Simulation summary

formula  system  method  remark  energy of the +1/-1 charge transition level above the valence-band maximum of silicon [eV]
interstitial H near the SiO2/Si(111) interface  0.1 Å inside a-SiO2 from interface 1, Si coordination number 2 (q = +1) and 1 (q = -1)  r2SCAN  one site in one model; its rebonding leaves an atom further out short of a bond; the same calculation in HSE06 missed its lab check  0.36